DFT results

Tl2NiBr6 [Fm-3m, cubic]
functional: r2SCAN+U+rVV10
shortest Ni–Br bond length: 2.43 Å
shortest Tl–Br bond length: 3.54 Å

LaAg5 [F-43m]
functional: r2SCAN
minimum Ag–Ag interatomic distance: 2.77 Å
shortest La–Ag bond length: 3.27 Å

Y2Au2In [P4/mbm]
functional: r2SCAN
minimum Au–Au interatomic distance: 2.87 Å
shortest Y–Au bond length: 2.93 Å
shortest Au–In bond length: 3.11 Å

Ba2YSnO6 [Fm-3m, cubic]
functional: r2SCAN
shortest Sn–O bond length: 2.05 Å
shortest Y–O bond length: 2.22 Å
shortest Ba–O bond length: 3.02 Å

Al2TiCl8 [P21/c, monoclinic]
functional: r2SCAN+U+rVV10
shortest Al–Cl bond length: 2.10 Å
shortest Ti–Cl bond length: 2.55 Å

UCr6P4 [Pmmn, orthorhombic]
functional: r2SCAN
shortest Cr–P bond length: 2.37 Å
shortest U–P bond length: 2.87 Å

MnHfSe4 [P2/m]
functional: r2SCAN+rVV10
shortest Mn–Se bond length: 2.52 Å
shortest Hf–Se bond length: 2.65 Å

Sc3Zn8 [Immm, orthorhombic]
functional: r2SCAN
minimum Zn–Zn interatomic distance: 2.45 Å
shortest Sc–Zn bond length: 2.91 Å

HfTi5Ga6 [Immm, orthorhombic]
functional: r2SCAN
shortest Ti–Ga bond length: 2.76 Å
minimum Ti–Ti interatomic distance: 2.79 Å
shortest Hf–Ga bond length: 2.84 Å

Rb5N2I4 [P2/m, monoclinic]
functional: r2SCAN+rVV10
minimum N–N interatomic distance: 1.17 Å
shortest Rb–N bond length: 2.81 Å
shortest Rb–I bond length: 3.68 Å

IrIn4S2 [C2/m]
functional: r2SCAN+rVV10
shortest In–S bond length: 2.60 Å
shortest Ir–In bond length: 2.60 Å

CsAg2TaTe4 [Ama2]
functional: r2SCAN+rVV10
shortest Ta–Te bond length: 2.62 Å
shortest Ag–Te bond length: 2.75 Å
shortest Cs–Te bond length: 3.78 Å

CaAg2Sn3 [Immm, orthorhombic]
functional: r2SCAN
minimum Ag–Ag interatomic distance: 2.74 Å
shortest Ag–Sn bond length: 2.82 Å
shortest Ca–Ag bond length: 3.26 Å

Tl3LaNp2S6 [C2/m]
functional: r2SCAN+rVV10
shortest Np–S bond length: 2.81 Å
shortest La–S bond length: 2.88 Å
shortest Tl–S bond length: 3.20 Å

SrZn2AlGe [Imm2, orthorhombic]
functional: r2SCAN
shortest Zn–Ge bond length: 2.55 Å
minimum Zn–Zn interatomic distance: 2.55 Å
shortest Zn–Al bond length: 2.59 Å
shortest Sr–Ge bond length: 3.24 Å

Sr2NiPd4Sb3 [P-4m2, tetragonal]
functional: r2SCAN
shortest Ni–Pd bond length: 2.60 Å
shortest Pd–Sb bond length: 2.60 Å
shortest Sr–Ni bond length: 3.45 Å

RbK2Cu2F7 [I4/mmm, tetragonal]
functional: r2SCAN+U
shortest Cu–F bond length: 1.89 Å
shortest K–F bond length: 2.61 Å
shortest Rb–F bond length: 2.87 Å

BiGaTi2S6 [P21/m, monoclinic]
functional: r2SCAN
shortest Ga–S bond length: 2.25 Å
shortest Ti–S bond length: 2.39 Å
shortest Bi–S bond length: 2.62 Å

Y4Bi2SbSe [P2/m, monoclinic]
functional: r2SCAN+rVV10
shortest Y–Se bond length: 3.01 Å
shortest Y–Sb bond length: 3.04 Å
shortest Y–Bi bond length: 3.09 Å

NaFeCrF6 [P321, trigonal]
functional: r2SCAN+U
shortest Cr–F bond length: 1.92 Å
shortest Fe–F bond length: 2.06 Å
shortest Na–F bond length: 2.23 Å

LaGaSe3 [C2/m]
functional: r2SCAN+rVV10
shortest Ga–Se bond length: 2.37 Å
shortest La–Se bond length: 3.07 Å

YNi3P2 [C2/m]
functional: r2SCAN
shortest Ni–P bond length: 2.20 Å
shortest Y–P bond length: 2.86 Å

Mg4GaSn3 [Pmm2, orthorhombic]
functional: r2SCAN
shortest Mg–Ga bond length: 2.74 Å
shortest Ga–Sn bond length: 2.82 Å
shortest Mg–Sn bond length: 2.87 Å

ScNiAu2 [I-4m2]
functional: r2SCAN
shortest Ni–Au bond length: 2.79 Å
shortest Sc–Au bond length: 2.79 Å

FePd5Te [P4/mmm]
functional: r2SCAN
shortest Pd–Te bond length: 2.70 Å
shortest Fe–Pd bond length: 2.73 Å
minimum Pd–Pd interatomic distance: 2.73 Å

Ga2Al [C2/m, monoclinic]
functional: r2SCAN
minimum Ga–Ga interatomic distance: 2.59 Å
shortest Ga–Al bond length: 2.78 Å

BaNiSn [C2/m]
functional: r2SCAN
shortest Ni–Sn bond length: 2.52 Å
shortest Ba–Ni bond length: 2.99 Å

GeSb [C2/m]
functional: r2SCAN+rVV10
minimum Ge–Ge interatomic distance: 2.44 Å
shortest Ge–Sb bond length: 2.65 Å

KMgCl2F [P4/mmm, tetragonal]
functional: r2SCAN
shortest Mg–F bond length: 1.93 Å
shortest Mg–Cl bond length: 2.56 Å
shortest K–Cl bond length: 3.20 Å

CaYPd2 [P4/mmm, tetragonal]
functional: r2SCAN
shortest Y–Pd bond length: 2.96 Å
shortest Ca–Pd bond length: 3.13 Å

LaNpF6 [Amm2, orthorhombic]
functional: r2SCAN+U
shortest La–F bond length: 2.39 Å
shortest Np–F bond length: 2.39 Å

Y5Pd4Au [P4/mmm, tetragonal]
functional: r2SCAN
shortest Y–Pd bond length: 3.03 Å
shortest Y–Au bond length: 3.08 Å